| crystal | symmetry | case | functional | remark | result |
|---|---|---|---|---|---|
| tetragonal ordered TiCoPdGa₀.₅Al₀.₅ | P-4m2 | - | PET-OMat-S (machine-learned potential) | - | formation energy -0.56 eV/atom |
| orthorhombic La₃TiO₄Cl₅ | Pnma | -3% biaxial strain parallel to (100) | r2SCAN+D3(BJ) | - | hole mass (harmonic mean over directions) 0.935 m_e; energy relative to the unstrained cell 15.52 meV/atom; mean in-plane stress, positive in tension -4.446 GPa |
| Hg2Mg5S4Se3 | R3m | +4.5% biaxial strain in the (11-20) plane, other dimensions held | HSE | - | computed band gap 0.98 eV |
| monoclinic PbBiTe₃ | P2₁/m | in the GeBiTe₃ lattice | HSE | - | computed band gap 0.00 eV |
| trigonal Au₇Ni₂ | P-31m | uniaxial strain ∥ [1-100]: -0.5% | r2SCAN+rVV10+SOC | - | density of states within about 0.2 eV of the Fermi level 0.600 states/eV per atom |
| Al2PAs | Pmn21 | +2.4% uniaxial strain along [010] | vdW-DF-cx | - | computed smallest direct gap 1.708 eV |
| monoclinic Mn₂TiS₄ | Cm | - | r²SCAN | - | density of states within about 0.2 eV of the Fermi level 0.277 states/eV per atom; spin polarisation near the Fermi level 53.97 %; largest spin moment on one atom 4.331 μB |
| orthorhombic Ge₂N₂O | Cmc2₁ | uniaxial strain ∥ [100]: -1.5% | GGA-PBEsol | - | energy relative to the unstrained cell 1.642 meV/atom; uniaxial stress, positive in tension -2.185 GPa |
| HfAu4Ag | C2/m | - | GGA-PBEsol | - | lowest optical phonon at the zone centre (negative if imaginary) 64.29 cm⁻¹ |
| trigonal Cd₃Zn₃Se₅Te | P3m1 | +1.6% biaxial strain parallel to (0001) | PET-MAD-S 1.6 (machine-learned potential) | - | volume 27.3 Å³/atom |
| rhombohedral ordered Mg₀.₅Hg₀.₅MnTe₂ | R3m | - | GGA-PBEsol | not the ground state | volume 32.2 Å³/atom |
| trigonal Co₂Ga₃ | P-3m1 | - | DFT-LDA | - | volume 12.9 Å³/atom |
| monoclinic Cs₂CaCd₂S₄ | C2/m | - | r²SCAN | - | volume 29.3 Å³/atom |
| monoclinic Pb₃MgTeSSe₂ | C2/m | - | HSE | - | computed band gap 1.05 eV |
| B2Al2NP3 | P3m1 | - | MS-B86bl | - | volume 13.6 Å³/atom |
| monoclinic cobalt(III) selenide | P2₁/m | - | r²SCAN | - | formation energy -0.32 eV/atom |
| cubic Sr₆In₂O | Fm-3m | uniaxial strain ∥ [111]: -1% | HSE | - | volume 34.0 Å³/atom |
| Cr4Al23 | P63/mmc | - | r²SCAN | - | density 3.353 g/cm³; mean distance to the nearest neighbour 2.592 Å; lattice constant a 7.545 Å; lattice constant c 16.65 Å; mean distance from the Cr site to its 12 nearest neighbours 2.636 Å |
| monoclinic GaB₄AsSb₄ | Cm | -2.4% biaxial strain parallel to (001) | r²SCAN | - | density of states within about 0.2 eV of the Fermi level 0.046 states/eV per atom; energy relative to the unstrained cell 15.06 meV/atom; mean in-plane stress, positive in tension -5.274 GPa |
| RbZnBi | P4/nmm | on the lattice of KZnBi | DFT-LDA | - | density of states within about 0.2 eV of the Fermi level 0.097 states/eV per atom |
| tetragonal LaCoGa₆ | P4/mmm | - | HSE | - | computed band gap 0.00 eV |
| GeCl2F2 | Fdd2 | - | rev-vdW-DF2 | - | volume 23.8 Å³/atom |
| monoclinic In₃AsS₃ | Cm | -2.25% biaxial strain parallel to (010) | DFT-LDA | - | computed smallest direct gap 0.317 eV |
| trigonal calcium astatide | P-3m1 | +2% biaxial strain parallel to (0001) | HSE06+D3 | - | computed band gap 3.74 eV |